Simulation summary

The band of the O-H stretch of OH bonded to Hf (the lower in wavenumber of 2 such; one mode per cell) at the reacting site after the step O-H* + O-Hf(OH)3* → (O)2Hf(OH)2* + H2O (earlier: HfCl4 binds at O-H and loses Cl as HCl, then H2O replaces the grafted group's Cl with OH, releasing HCl (three times)) on amorphous SiO2 with 4.1 OH per nm² (1.5 nm² cell) was studied in rev-vdW-DF2 (remark: not checked against measurements; one small patch, and a learned potential made the glass; the product may have lower forms), where its infrared intensity (per cell, field normal to the surface) equals 6.8 km/mol. Within r²SCAN+rVV10, the reaction Ni* + 2 F* + SiH4(g) → Ni vacancy + NiHF(g) + SiH3F(g) at a top Ni atom (originally bonded to 5 F) on NiF2 (110) (1.20 nm² cell) (remark: this method missed its lab check on which materials etch; a structure isn't fully relaxed) is found to have an overall reaction energy per atom removed of 5.49 eV. Within HSE06 hybrid DFT, a Hg_{Ge} center in Ge (at the measured lattice, charge 0, spin 1, about C3v symmetry, nucleus: Ge with 4 Ge at 2.42 to 2.45 Å, 4.1 Å from the atom with the most spin, mean of 3 alike) (remark: the ground state is unsure; probably depends on the cell's size; sensitive to the k-mesh; the isotropic part lacks core polarization) is found to have a principal ⁷³Ge hyperfine value (smallest in size) of 0.82 MHz, a principal ⁷³Ge hyperfine value (middle in size) of 1.40 MHz and a principal ⁷³Ge hyperfine value (largest in size) of 1.82 MHz. Within PBEsol on r²SCAN geometries, the recoil ejection of SiO from the surface of Si3N4 (β phase) (10-10), bare prior to replacing 2 N with 3 O (3.0 per square nanometre) (kick along the outward normal to the group SiO as a whole with ligands that it shared with its neighbours, which has 2 Si-N, 1 Si-O and 1 O-Si bonds to the surface and whose Si lies 0.88 Å below the highest atom, 1.32 nm² cell at 0 K) (remark: not checked against measurements) is found to have a frozen-atom removal energy (to take neutral SiO far away with every atom frozen) of 13.48 eV. A Re_{Al} center in ordered AlSb0.75As0.25 in P-43m (an ordered alloy) was studied in r²SCAN+rVV10 with HSE06 band edges (remark: a charge may not be stable), where its highest stable charge equals 2 e and its lowest stable charge equals -1 e. An O atom (bonded to 2 Ga and 1 Zn; 3.05 Å from the defect) at an O vacancy holding one H (charge -1; as H on metal; the missing O was bonded to 1 In, 1 Ga and 2 Zn; nearest metals Zn at 1.9 Å, Zn at 2.0 Å, Ga at 2.0 Å, In at 2.2 Å and Zn at 2.8 Å) in amorphous 1:3:6 indium-gallium-zinc oxide was studied in HSE06 on r²SCAN geometries (remark: such values missed their lab check; a learned potential made the glass; it may ionize in a larger cell; metals trap two of the electrons, and in HSE06 such forms are almost never as stable as charge +1), where its quadrupole coupling C_Q of ¹⁷O equals 5.53 MHz. Within r²SCAN on HSE06 geometries, C on O's site next to Ca on Hf's site in monoclinic HfO2 in P21/c (charge 0, spin 1, on the O site with 3 Hf at a mean 2.08 Å, about C1 symmetry, nucleus: O with 3 Hf at 2.02 to 2.10 Å, 2.67 Å from the atom with the most spin) (remark: in a test radical the isotropic part was over 25% off the all-electron value) is found to have an isotropic ¹⁷O hyperfine coupling a of -12.4 MHz and an axial ¹⁷O hyperfine coupling b (A∥ = a + 2b) of -4.27 MHz. Within r2SCAN meta-GGA, AlAs:Cd (F-43m, N_Cd = 6.8×10²⁰ cm⁻³, 3.12% of Al sites) (periodic array of neutral dopants, at the undoped r2SCAN lattice, no spin-orbit coupling) (remark: the same calculation in HSE06 missed its lab check) is found to have a calculated change in the band gap on doping (between the host-like band edges) of -0.086 eV. Al(N(CH3)2)2(acac) adsorbed on Al/Cu-terminated θ-CuAl2(101) (acac: acetylacetonate) was studied in rev-vdW-DF2, where its shortest bond from adsorbate Al to surface Cu equals 2.46 Å, its shortest bond from adsorbate Al to surface Al equals 3.02 Å, its shortest bond from adsorbate N to surface Al equals 1.96 Å, its longest C-C bond length within the adsorbate equals 1.50 Å, its longest Al-O bond length within the adsorbate equals 1.88 Å and its longest C-O bond length within the adsorbate equals 1.30 Å. Within r2SCAN meta-GGA, an unsupported (0001) film with a thickness of 1.25 nm, made of Pd2Si in P-62m (7 atomic layers, both faces Pd/Si-terminated and cut 1.75 Å above the next Pd/Si layer, 300 K, current along [11-20], by projection on atomic spheres) is found to have a share of the ballistic conductance (layer 7 from the top, Pd/Si) of 15.9 %. the reaction NH3* → NH2* + H* on Mo(110) precovered with 2.3 acac per nm² (1.75 nm² cell, acac: acetylacetonate) was studied in RPBE//rev-vdW-DF2 (remark: the layer has a lower arrangement that the search missed), where its activation barrier from the adsorbed reactant equals 0.95 eV. Within r²SCAN+rVV10//rev-vdW-DF2, WCl6 on Si-terminated tetragonal WSi2(112) with 3.2 N(CH3)2 nm⁻² preadsorbed (1.24 nm² cell) (remark: the same calculation in rev-vdW-DF2 missed its lab check on clean surfaces; it may split as it lands; an adsorbed state may be short-lived) is found to have a change in adsorption energy from the clean surface (positive if weaker) of 0.18 eV. Within RPBE//r²SCAN+rVV10, the etch step CF4(g) → CF3 (near the surface, with no covalent bond to it) + F (on 3 Co) (CF4 breaking its C-F bond) on bare Co(0001) (0.84 nm² cell) (remark: not checked against measurements) is found to have an adsorption energy before reaction (negative if bound) of 0.15 eV and a reaction energy (from the separated reactants to the product) of 1.52 eV. The recoil ejection of AlF from the surface of reconstructed amorphous Al2O3 with F (kick along the outward normal to the group AlF as a whole with ligands that it shared with its neighbours, which has 3 Al-O and 1 F-Al bonds to the surface and whose Al lies 2.74 Å below the highest atom, 1.11 nm² cell at 0 K, one trajectory after a recoil of 20.1 eV, the departing fragment being the kicked atoms with any ligands that hung on them, less any that have broken away) was studied in r²SCAN molecular dynamics (remark: a learned potential made the glass), where its kinetic energy of the departing fragment along the normal (at 5.92 fs) equals 18.51 eV, its kinetic energy of the departing fragment along the normal (at 12.05 fs) equals 16.12 eV, its kinetic energy of the departing fragment along the normal (at 18.43 fs) equals 13.26 eV, its kinetic energy of the departing fragment along the normal (at 24.96 fs) equals 10.33 eV, its kinetic energy of the departing fragment along the normal (at 33.74 fs) equals 6.84 eV and its kinetic energy of the departing fragment along the normal (at 43.86 fs) equals 3.97 eV. SiHCl3* → SiCl3* + H* on the Ni-terminated δ-Ni2Si(100) surface (b < a < c setting) with 5.7 Cl/nm² preadsorbed (1.05 nm² cell) was studied in r²SCAN+rVV10//rev-vdW-DF2 (remark: the same calculation in rev-vdW-DF2 missed its lab check on clean surfaces' barriers), where its activation barrier from the adsorbed reactant equals 0.22 eV, its energy of the transition state relative to the gas-phase reactant equals -0.96 eV and its energy of the transition state less that on the clean surface, both relative to the gas equals 0.79 eV. Within PBE0-D3(BJ)/SMD//B3LYP-D4, the breaking of the Si-O bond in a cluster model of SiO2, SiF3-OSiH3, on reaction with F⁻ in the aqueous phase (3 further explicit waters, etchant at 1 mol/L, associative path) (remark: this method missed its lab check; the change with temperature is unreliable) is found to have a log10 of the Eyring rate per bond in s⁻¹ (80 °C, 1 mol/L of etchant) of 6.8. Pca2₁ Hf0.5Zr0.5O2 with Si on 3.12% and Ce on 3.12% of the cation sites (stress-free, one quasi-random Hf15Zr15SiCeO64 cell) was studied in r2SCAN meta-GGA (remark: not checked against measurements), where its calculated band gap (counting any defect levels) equals 2.28 eV. Within r²SCAN on r²SCAN+rVV10 geometries, a C atom (bonded to H, O and C, and to N of the surface) of intact adsorbed MeCHO on a-Si2N2O whose surface holds 1.7 NH2, 3.4 OH and 3.4 NH per nm² (coverage 0.85 per nm²) (remark: one small patch, and a learned potential made the glass; the surface is metastable, as it has a lower form; at best metastable, as a reacted form is lower) is found to have a Bader charge of C (ground state) of 0.89 e, a Bader charge of C (with the core hole, counting its charge) of -0.25 e and an adsorbate's gain of Bader electrons with the core hole (which overstates the charge transfer) of 0.66. AlCl2I on Al-terminated NiAl(100) was studied in detailed balance with unit sticking on r²SCAN+rVV10//rev-vdW-DF2 (remark: the same calculation in rev-vdW-DF2 missed its lab check on binding energies; some starts fell apart, so it may be short-lived), where its log10 of the desorption rate constant in s⁻¹ (200 °C) equals -14.8, its log10 of the desorption rate constant in s⁻¹ (300 °C) equals -9.3 and its log10 of the desorption rate constant in s⁻¹ (400 °C) equals -5.5. Within DD-PBE0 on HSE06 geometries, the (Hf_{In} + Zn_{In}) complex in bixbyite In2O3 (charge +1, spin 1/2, on the In site with 6 O at a mean 2.19 Å and the In site with 6 O at a mean 2.19 Å, about C1 symmetry, nucleus: In with 6 O at 2.12 to 2.26 Å, 2.26 Å from the atom with the most spin) (remark: a lower, rearranged state exists; the isotropic part lacks core polarization) is found to have an isotropic ¹¹⁵In hyperfine coupling a of -71.3 MHz and an axial ¹¹⁵In hyperfine coupling b (A∥ = a + 2b) of -0.97 MHz. V_C + H near the SiO2/4H-SiC interface (polar faces) (3.8 Å into the 4H-SiC from interface 1, the Si face, (0001), of 4H-SiC against SiO2) was studied in HISS (remark: one site in one model; the same calculation in HSE06 missed its lab check), where its transition level above valence band of 4H-SiC (+3/+1) equals 0.94 eV and its transition level above valence band of 4H-SiC (+1/0) equals 2.23 eV. Within DFT (PBEsol), the band of the W-O stretch of OH bonded to Ga and W (mixed with the bend of OH bonded to Ga and In; one mode per cell) at the reacting site before the step O-H* + O-WF5* → (O)2WF4* + HF (earlier: WF6 binds at O-H and loses F as HF) on InGaZnO4 (amorphous, surface OH: 6.9 nm⁻²) (1.2 nm² cell) (remark: not checked against measurements; one small patch, and a learned potential made the glass) is found to have an infrared intensity (per cell, field normal to the surface) of 7.2 km/mol. Within DFT (PBEsol), the (401) surface of Pt in Fm-3m (unreconstructed, vicinal to (100)) (remark: not checked against measurements) is found to have a surface energy of 2.31 J/m2. Experiment gives Pt (Fm-3m) a mean surface energy of 2.28 J/m² (polycrystal). Within harmonic transition-state theory on r²SCAN+rVV10//rev-vdW-DF2, loss of one H atom from adsorbed CH3C(CH3)NCHCH2 to the surface, forming CH3C(CH3)NCHCH* and H*, on Al-terminated Ni2Al3(10-11) (remark: the same calculation in rev-vdW-DF2 missed its lab check on barriers) is found to have a log10 of the forward rate constant in s⁻¹ (200 °C) of -0.4, a log10 of the forward rate constant in s⁻¹ (300 °C) of 2.0, a log10 of the forward rate constant in s⁻¹ (400 °C) of 3.7, a log10 of the backward rate constant in s⁻¹ (300 °C, per site at unit coverages) of 3.2 and a log10 of the reaction probability per collision from the gas (300 °C) of 0.0.